When GeSiCSn in Cc (at 5 GPa) is calculated with PET-OMAD-S (machine-learned potential), the V/N is 16.9 Å³ per atom. We ran SevenNet-0 (machine-learned potential) on KGaC2O6 in R-3 and found that its V/N is 12.4 Å³ per atom.